Computed values

Crystal  Space group  Theory  Result
BaZn2In2  I4/mmm, no. 139  DFT (r2SCAN)  interband ε2 (0.5 eV) 27; interband ε2 (0.75 eV) 21; interband ε2 (1 eV) 21; interband ε2 (1.25 eV) 21; interband ε2 (1.5 eV) 24; interband ε2 (2 eV) 16
RuRh3Ga4  P4/mmm, no. 123  DFT (r2SCAN)  interband ε2 (3 eV) 13; interband ε2 (5 eV) 4.7
Cu3Ga  Imm2  DFT (r2SCAN)  interband ε2 (0.5 eV) 58; interband ε2 (0.75 eV) 23; interband ε2 (1 eV) 14; interband ε2 (1.25 eV) 12; interband ε2 (1.5 eV) 16; interband ε2 (2 eV) 9.6
SrSc4Al5  P4/mmm  DFT (r2SCAN)  interband ε2 (3 eV) 11; interband ε2 (5 eV) 5.8
PdPt2Au9  P4/mmm, no. 123  DFT (r2SCAN)  interband ε2 (3 eV) 12; interband ε2 (5 eV) 5.2
Ni2AuZn4  I4/mmm  DFT (r2SCAN)  interband ε2 (3 eV) 13; interband ε2 (5 eV) 4.9
Y4GaPTe2  P2/m, no. 10  r2SCAN+rVV10  interband ε2 (0.5 eV) 24; interband ε2 (0.75 eV) 25; interband ε2 (1 eV) 18; interband ε2 (1.25 eV) 13; interband ε2 (1.5 eV) 10; interband ε2 (2 eV) 7.1
CuTe  P4/nmm  r2SCAN+rVV10  interband ε2 (0.5 eV) 30; interband ε2 (0.75 eV) 20; interband ε2 (1 eV) 22; interband ε2 (1.25 eV) 17; interband ε2 (1.5 eV) 12; interband ε2 (2 eV) 3.7
Sr3Zn4Sn2  C2/m, no. 12  DFT (r2SCAN)  interband ε2 (3 eV) 7.9; interband ε2 (5 eV) 4.7
Sc3Pd4Al  I4/mmm, no. 139  DFT (r2SCAN)  interband ε2 (0.5 eV) 115; interband ε2 (0.75 eV) 42; interband ε2 (1 eV) 20; interband ε2 (1.25 eV) 14; interband ε2 (1.5 eV) 7.3; interband ε2 (2 eV) 4.2
Hf2Rh  I4/mmm, no. 139  DFT (r2SCAN)  interband ε2 (0.5 eV) 62; interband ε2 (0.75 eV) 41; interband ε2 (1 eV) 24; interband ε2 (1.25 eV) 19; interband ε2 (1.5 eV) 21; interband ε2 (2 eV) 22
TaNi4Ir  F-43m, no. 216  DFT (r2SCAN)  interband ε2 (3 eV) 22; interband ε2 (5 eV) 11
Ba2Au6GaBi  C2/m, no. 12  DFT (r2SCAN)  interband ε2 (3 eV) 7.5; interband ε2 (5 eV) 5.0
Nb6ZnIn  Cmmm, no. 65  DFT (r2SCAN)  interband ε2 (0.5 eV) 53; interband ε2 (0.75 eV) 51; interband ε2 (1 eV) 48; interband ε2 (1.25 eV) 43; interband ε2 (1.5 eV) 38; interband ε2 (2 eV) 31
ZrNbSi  P4/nmm, no. 129  DFT (r2SCAN)  interband ε2 (0.5 eV) 40; interband ε2 (0.75 eV) 39; interband ε2 (1 eV) 36; interband ε2 (1.25 eV) 32; interband ε2 (1.5 eV) 25; interband ε2 (2 eV) 19
Ag2ZnAl  Cm, no. 8  DFT (r2SCAN)  interband ε2 (0.5 eV) 51; interband ε2 (0.75 eV) 41; interband ε2 (1 eV) 24; interband ε2 (1.25 eV) 15; interband ε2 (1.5 eV) 18; interband ε2 (2 eV) 23